Ag2HgSiO4 in No. 7 (+1.6% strain applied along the [010] axis) was studied in PBEsol, where its lattice constant a equals 5.355 Å, its lattice constant b equals 6.280 Å, its lattice constant c equals 8.463 Å, its density equals 7.526 g/cm³, its mean distance to the nearest neighbour equals 1.877 Å and its shortest distance from Hg to its first shell of neighbours equals 2.228 Å.
Au5Sn in R32 (-4.5% uniaxial strain along [1-100]) was studied in LDA, where its density of states within about 0.2 eV of the Fermi level equals 0.237 states/eV per atom, its energy relative to the unstrained cell equals 14.64 meV/atom and its uniaxial stress, positive in tension equals -7.019 GPa.
Within rSCAN, ZrTa3Si4 in No. 25 is found to have a density of states within about 0.2 eV of the Fermi level of 0.404 states/eV per atom.
Within PET-OMat-S (machine-learned potential), HfZr2WF12 in No. 166 (+1.5% strain applied along the [1-100] axis) is found to have an energy relative to the unstrained cell of 0.262 meV/atom and a uniaxial stress, positive in tension of 0.389 GPa.